Calculated properties

According to DFT-r2SCAN, He migration by the interstitial mechanism in TiAlN2 [I41/amd] (at the highest saddle for diffusion in three dimensions, He next to 1 Al and 1 N, host Al displaced off the lattice sites) has a minimum He-Al distance of 1.41 Å, a minimum He-N distance of 1.65 Å, a d(He–V_Al) with the vacancy at the nearest ideal Al site of 0.87 Å and a He hop length of 1.35 Å.